Computed values

Within r2SCAN+rVV10, a C atom (in C13H17HfO; bonded to 3 C and Hf; one of 2 alike) of reacted Hf(MeCp)2Me(OMe) (split into C13H17ClHfO (with Cl from the slab, with no bond to the surface) and CH3 (on Si)) on Cl-terminated Si(100)-(2×1) (one Cl per dimer atom) (coverage 0.42 per nm²) (remark: other products may be lower) is found to have a minimum C–C bond length of 1.42 Å, a largest bond length d(C–C) of 1.49 Å, a d(C–Hf) of 2.53 Å and a perpendicular height above the outermost heavy atom of the adsorbate-free substrate of 4.4 Å.

An O atom (of a hydroxyl; neighbours Zn at 2.03 Å (which has 4 O), In at 2.24 Å (6 O), In at 2.26 Å (5 O); H at 1.011 Å; 1.01 Å from the defect) at interstitial H (charge +1; as a hydroxyl; nearest metals Zn at 2.3 Å, Zn at 2.4 Å, In at 2.5 Å, In at 2.7 Å and Zn at 2.9 Å) in indium zinc oxide (amorphous, 1 In per 5 Zn) (1 eV broadening, energy scale calibrated to ZnO's measured peak) was studied in r2SCAN with a full core hole (remark: not checked against measurements; a learned potential made the glass), where its O K-edge absorption cross section at the 1st of 2 peaks equals 0.66 Mb and its σ_peak (O K-edge, 2nd of 2 peaks) equals 1.74 Mb.

Within rev-vdW-DF2, the band of the Si-H stretch of SiH bonded to four Mo (one mode per cell) at the reacting site after the step SiH2Cl* → SiH2* + Cl* (earlier: SiH2Cl2 dissociates at its bond to Cl) on bare Mo(110) (1.1 nm² cell) (remark: such values missed their lab check in r2SCAN+rVV10; the product may have lower forms) is found to have a harmonic frequency of 2107 1/cm.

The reaction RuCp2 → Ru(C5H5)* + C5H5* (dissociative adsorption) on unpassivated Ir(111) surface (1.02 nm² cell) was studied in RPBE//r2SCAN+rVV10 (remark: not checked against measurements), where its precursor-state adsorption energy before reaction (negative = bound) equals 0.43 eV.

The band of the Hf-O stretch of O bonded to Hf and Si (mixed with the Si-O stretch of O bonded to Hf and Si; one mode per cell) at the reacting site after the step Hf-O-H* + SiMe3(NMe2) → Hf-O-SiMe3* + HNMe2 (earlier: HfCl4 binds at O-H and loses Cl as HCl, then H2O replaces the grafted group's Cl with OH, releasing HCl (three times)) on α-cristobalite SiO2(101) slab bearing 4.9 single silanols (≡Si-OH) per square nanometer of surface (1.6 nm² cell) was studied in GGA-PBEsol (remark: not checked against measurements; another conformer than in r2SCAN+rVV10; a dipole slope is far from the other methods'; the product may have lower forms; rough, from few k-points), where its in-plane IR intensity per cell (x + y) equals 1.3 km/mol.

A Ga atom (bonded to 4 O; 3.45 Å from the defect) at interstitial H (charge -1; as H on metal; nearest metals Ga at 1.5 Å, In at 2.3 Å, Ga at 2.3 Å, Ga at 3.5 Å and Ga at 3.5 Å) in indium gallium oxide (amorphous, 1 In per 5 Ga) was studied in r²SCAN (remark: such values missed their lab check; a learned potential made the glass; usually not the lowest form at this charge; includes a lasting rearrangement of the glass), where its gallium-71 quadrupolar coupling C_Q equals 29.4 MHz and its asymmetry parameter η of the electric field gradient tensor equals 0.50.

Within PBE0-D3(BJ)/SMD//B3LYP-D4, the aqueous cleavage of the Si-Si bond of SiH2-SiH2 in the ring SiH2(SiH2)4 (a cluster model of amorphous silicon) by water (3 further explicit waters, in pure water, direct path with no adduct) (remark: this method missed its lab check) is found to have a relative Gibbs energy of the pre-reactive complex (25 °C, separated reactants as zero) of 23.2 kJ/mol, a ΔG‡(TS1) vs. separated reactants, Si-O forms, Si-Si breaks, 2 H transfers, 25 °C of 111.9 kJ/mol, a G(intermediate) − G(separated reactants) at 25 °C (bond broken, new group on the center) of 97.1 kJ/mol, a G(TS2, 2 H transfers) − G(separated reactants) at 25 °C of 94.4 kJ/mol and a G_rel of the product complex (25 °C, reference: infinitely separated reactants) of -35.6 kJ/mol.

Within r2SCAN on HSE06 geometries, N on O's site next to N on O's site in rutile SnO2 [P42/mnm] (charge +1, spin 1/2, about C1 symmetry, nucleus: Sn with 5 O at 2.05 to 2.10 Å and 1 N at 2.17 Å, 2.95 Å from the atom with the most spin) (remark: this charge is never the stable one) is found to have a N↑ − N↓ in the atom's Voronoi cell of 0.017 electrons.